Calculations on RuAl(110) on Al2O3(11−20) (corundum structure) with r2SCAN+rVV10 yield an interface spacing of 1.70 angstrom. Calculations on a Co(0001) coating on V-terminated V2AlC(0001) (211 MAX type) with r2SCAN+rVV10 yield an interface spacing of 2.10 angstrom. With r2SCAN+rVV10, we obtain for a Sr(111) coating on SrHfO3(001) (orthorhombic perovskite type) an interface spacing of 1.55 angstrom. Calculations on a Cr(110) coating on Ta2O5(111) (B-type pentoxide type) with r2SCAN+rVV10 yield an interface spacing of 1.43 angstrom. With r2SCAN+rVV10, we obtain for a NiAl(110) coating on Al2O3(01−12) (corundum structure) an interface spacing of 1.99 angstrom. With r2SCAN+rVV10, we obtain for Pd(111) on ZnTiO3(10−14) (ilmenite structure) an interface spacing of 1.47 angstrom. Calculations on Ir(111) on TiO2(101) (anatase structure) with r2SCAN+rVV10 yield an interface spacing of 2.03 angstrom. Calculations on a Mo(110) coating on B-terminated VB2(0001) (aluminium diboride type) with r2SCAN+rVV10 yield an interface spacing of 1.70 angstrom. Calculations on Pd(111) on Sc2Si2O7(110) (thortveitite structure) with r2SCAN+rVV10 yield an interface spacing of 2.03 angstrom. Calculations on a Mg(0001) coating on Sc2Si2O7(110) (thortveitite type) with r2SCAN+rVV10 yield an interface spacing of 2.17 angstrom. With r2SCAN+rVV10, we obtain for an Ir(111) coating on SrF2(111) (fluorite type) an interface spacing of 2.37 angstrom. Calculations on NiAl(110) on ZrO2(110) (polar orthorhombic hafnia structure) with r2SCAN+rVV10 yield an interface spacing of 1.96 angstrom. With r2SCAN+rVV10, we obtain for K(110) on CeO2(111) (fluorite structure) an interface spacing of 1.64 angstrom. With r2SCAN+rVV10, we obtain for a Sb(0001) coating on AlF3(01−12) (rhombohedral trifluoride type) an interface spacing of 2.41 angstrom. With r2SCAN+rVV10, we obtain for a La(001) coating on YOF(0001) (rhombohedral oxyfluoride type) an interface spacing of 2.39 angstrom. Calculations on a Pt3Sn(111) coating on S-terminated Ti2SC(0001) (211 MAX type) with r2SCAN+rVV10 yield an interface spacing of 2.35 angstrom. Calculations on a Pd(001) coating on LaAlO3(10−10) (rhombohedral perovskite type) with r2SCAN+rVV10 yield an interface spacing of 1.63 angstrom. With r2SCAN+rVV10, we obtain for a Pd(111) coating on NaTaO3(010) (orthorhombic perovskite type) an interface spacing of 2.22 angstrom. With r2SCAN+rVV10, we obtain for a Cu(111) coating on LaInO3(001) (orthorhombic perovskite type) an interface spacing of 1.74 angstrom. With r2SCAN+rVV10, we obtain for a CuZn(110) coating on VC(110) (rock salt type) an interface spacing of 2.00 angstrom. Calculations on an Au(111) coating on AlF3(10−10) (rhombohedral trifluoride type) with r2SCAN+rVV10 yield an interface spacing of 2.84 angstrom. With r2SCAN+rVV10, we obtain for Co(0001) on Ta2O5(111) (B-type pentoxide structure) an interface spacing of 1.64 angstrom. Calculations on an Au(001) coating on Ti5Si3(10−10) (Mn5Si3 type) with r2SCAN+rVV10 yield an interface spacing of 1.77 angstrom. Calculations on an Ir(001) coating on Zr-terminated SrZrO3(101) (orthorhombic perovskite type) with r2SCAN+rVV10 yield an interface spacing of 2.07 angstrom.